Simulation summary

crystal  space group  system  functional  remark  result
amorphous In-Ga oxide (In:Ga = 2:1)  -  O atom (bonded to 3 In; 3.47 Å from the defect) at an O vacancy (charge 0; the missing O was bonded to 2 In and 1 Ga; nearest metals In at 1.9 Å, In at 2.1 Å, Ga at 2.2 Å, In at 3.6 Å and In at 3.6 Å)  HSE06 on r2SCAN geometries  such values missed their lab check; a learned potential made the glass; it may ionize in a larger cell  ¹⁷O quadrupole coupling C_Q (eQV_zz/h) 4.49 MHz
wurtzite BeO with Zn on 41.7% of the cation sites  -  stress-free, one quasi-random Be28Zn20O48 cell, lowest unconstrained path found for polarization reversal in 48 formula units  HSE06 on r2SCAN+rVV10 geometries  -  calculated energy gap (at the transition state) 4.51 eV
H diffusion along the (10-12)[1-210] symmetric tilt grain boundary in hcp Ru  -  -  DFT (PBEsol)  the same calculation in r2SCAN missed its lab check  segregation energy referenced to the solute's lowest-energy site in bulk Ru (negative values favor segregation) -0.11 eV
diffusion of subsurface F toward the Si-terminated IrSi(011) surface  -  axes b < a < c, 1.3 F atoms/nm², from its most stable site up to 2.15 Å deep to that on the surface  r2SCAN+rVV10 on rescaled rev-vdW-DF2 geometries  not checked against measurements; a host atom moved far off its site; the saddle leads to a state with a displaced host atom  effective barrier for the overall process, ZPE not included 1.76 eV
wurtzite ZnO  P63mc  Cu on Zn's site next to N on O's site, charge +3, spin 1/2, about Cs symmetry  PBEsol on HSE06 geometries  may be spin-contaminated  total spin population on the Cu atoms -0.02 electrons; total spin population on the N atoms 0.69 electrons; total spin population on the O atoms 0.29 electrons; total spin population on the Zn atoms 0.04 electrons
reaction SiH2I2* → SiHI2* + H* on Si-terminated tetragonal WSi2(112) precovered with 4.0 N(CH3)2 per nm²  -  1.24 nm² cell  harmonic transition-state theory on r2SCAN+rVV10//rev-vdW-DF2  the same calculation in rev-vdW-DF2 missed its lab check on clean surfaces' barriers; the barrier may be too low, as DFT didn't follow the whole path  log10(k_f/s⁻¹) at 200 °C 4.8; log10(k_f/s⁻¹) at 300 °C 6.2; log10(k_f/s⁻¹) at 400 °C 7.2; log10 of the reverse rate constant in s⁻¹ at 300 °C, per site at unit coverages 2.6; log10 of the reactive sticking coefficient at 300 °C, neglecting site blocking by the layer -7.2
loss of one H atom from adsorbed BH3 to the Rh(111) surface, leaving BH2* and H*, at a fluorine precoverage of 11.9 atoms per nm²  -  1.01 nm² cell  RPBE//rev-vdW-DF2  any barrier to entering the layer is left out  transition-state energy referenced to the vapor-phase reactant 0.26 eV
the transition state of the gas-phase ligand exchange WOCl4 + In(CH3)3 → WO(CH3)Cl3 + In(CH3)2Cl  -  singlet path, step 1 of 2  ωB97X-D3(BJ)  -  scissile W–Cl bond distance 2.44 Å; W-Cl MBO (bond broken on reaction) 0.70; scissile In–C bond distance 2.29 Å; In-C MBO (bond broken on reaction) 0.58; tungsten–carbon distance for the bond that the reaction forms 2.57 Å; Mayer bond order for the tungsten–carbon bond established in the course of the reaction 0.45
hexagonal Ti2AlC  P63/mmc  bound Ar–vacancy pair, with the vacancy on the Al site,, Ar next to 6 Ti and 6 Al, including the vacancy's formation, Ar taken from Ar gas, removed Al referred to the pure element  RPBE on rescaled r2SCAN geometries  not checked against measurements  dissolution energy neglecting zero-point vibrations 5.30 eV; ZPE-corrected solution energy (ZPE from r2SCAN) 5.33 eV
monoclinic AuAl  P21/m  nitrogen interstitial complexed with an aluminum-site vacancy, vacancy on the 2e Al site whose nearest neighbor is Au at 2.61 Å, cell with β = 92°  DFT (PBEsol)  not checked against measurements; a lower pair with a displaced host atom isn't counted; a host atom left its site as it relaxed; may depend on the cell's size; only metastable, as the same atoms are lower as a pair  ΔE_f relative to the most stable N site (Au-rich limit set by E_f = 0 for a native defect) 1.13 eV; ΔE_f relative to the most stable N site (Al-rich limit set by E_f = 0 for a native defect) 3.04 eV; formation energy above that of the most favorable N site, for chemical potentials at the middle of their allowed range 2.08 eV
clean TiN(100) surface  -  C atom (in C3H8N; bonded to 2 H, N and C) of the adsorbed product of the step Zr(NEtMe)4 → Zr(NEtMe)3* + NEtMe*, coverage 0.86 per nm²  RPBE ΔSCF on r2SCAN+rVV10 geometries  not checked against measurements; the product may have lower forms; the hole is probably overscreened in this small cell  core-level C 1s binding-energy shift (relative to C bonded to 2 H, N and C in gaseous Zr(NEtMe)4, after adding the adsorbate-free surface's work function) -1.75 eV
Rh/Pt(111) (single adatom, B step, triangular microfacet)  -  -  transition-state theory on PBEsol  the same calculation in r2SCAN+rVV10 missed its lab check on barriers; functionals disagree on its spin  jump rate per path parallel to the step at its foot, 25 °C 290 s⁻¹; jump rate per path parallel to the step at its foot, 100 °C 27000 s⁻¹; jump rate per path parallel to the step at its foot, 250 °C 4.7e+06 s⁻¹; jump rate per path parallel to the step at its foot, 400 °C 8.1e+07 s⁻¹
amorphous In-Ga-Zn oxide (In:Ga:Zn = 1:3:2)  -  O atom (bonded to 1 In, 1 Ga and 2 Zn; 3.84 Å from the defect) at interstitial H (charge -1; as H on metal; nearest metals Zn at 1.8 Å, In at 2.0 Å, Zn at 2.6 Å, Ga at 2.8 Å and Ga at 2.9 Å)  HSE06 on r2SCAN geometries  such values missed their lab check; a learned potential made the glass; usually not the lowest form at this charge  ¹⁷O quadrupole coupling C_Q (eQV_zz/h) 3.68 MHz
a (110) superlattice of perovskite BaTiO3 and BaSnO3  -  2 and 2 cation planes in turn, stress-free, space group Pma2  r2SCAN+rVV10  not checked against measurements  O character of the VBM 0.99; fractional contribution of titanium to the conduction band edge 0.60; fractional contribution of tin to the conduction band edge 0.20; fractional contribution of oxygen to the conduction band edge 0.19
clean Mo(211) surface after uptake of 16.5 Br atoms/nm²  -  removal of one surface atom as MoBr4(g), 0.97 nm² cell  r2SCAN+rVV10  not checked against measurements; a rebuilt layer, which a real surface needn't reach; an upper bound; r2SCAN+rVV10's magnetism here may be an artefact  removal energy at the easiest site found, with any ligands taken from the surface 1.86 eV
HNMe2 adsorbed on zinc-blende ZnS(110), with one H2S for each top Zn, a third of them split into SH and H  -  coverage 0.82 per nm², reacted: C2H8N (with H from the surface, unbound)  RPBE-D3//r2SCAN+rVV10  not checked against measurements; the surface is metastable, as it has a lower form; other products may be lower  reactive chemisorption energy, gas-phase reference (negative = exothermic) -1.16 eV